{"formula": "Fe1 Pt1 Rh2", "sg": "#123", "xc": "PBEsol+DMFT", "largest lasting moment of a d shell in the paramagnet [μB]": 2.756, "largest instantaneous moment of a d shell [μB]": 2.959}
{"formula": "Ba1 Mn2 O14 Si4 Sr2", "sg": "#5", "xc": "PBEsol+DMFT", "largest lasting moment of a d shell in the paramagnet [μB]": 3.922, "largest instantaneous moment of a d shell [μB]": 4.000}
{"formula": "Cu1 O6 Ta2", "sg": "#71", "xc": "PBEsol+DMFT", "largest lasting moment of a d shell in the paramagnet [μB]": 0.847, "largest instantaneous moment of a d shell [μB]": 0.940}
{"formula": "Cr5 Cs1 S8", "sg": "#12", "case": "neutral He in an interstitial position (Heᵢ), 28-atom cell", "xc": "PBEsol+DMFT", "remark": "not the ground state", "largest lasting moment of a d shell in the paramagnet [μB]": 3.084, "largest instantaneous moment of a d shell [μB]": 3.302}
{"formula": "ZrVSb", "sg": "I4/mmm", "xc": "PBEsol+DMFT", "largest lasting moment of a d shell in the paramagnet [μB]": 0.289, "largest instantaneous moment of a d shell [μB]": 1.886, "mass enhancement of the quasiparticles": 1.227}
{"formula": "Co2 Y3 (101̄0)", "sg": "#164", "case": "11.9 Å film", "xc": "PBEsol+DMFT", "largest lasting moment of a d shell in the paramagnet [μB]": 0.153, "largest instantaneous moment of a d shell [μB]": 1.437, "mass enhancement of the quasiparticles": 1.192}
{"formula": "C1 Cr1 Ga1 Ta1", "sg": "#187", "xc": "PBEsol+DMFT", "largest lasting moment of a d shell in the paramagnet [μB]": 0.692, "largest instantaneous moment of a d shell [μB]": 2.084}
{"formula": "Cr2 Pd1 V1", "sg": "#40", "xc": "PBEsol+DMFT", "largest lasting moment of a d shell in the paramagnet [μB]": 0.820, "largest instantaneous moment of a d shell [μB]": 2.237, "mass enhancement of the quasiparticles": 1.673}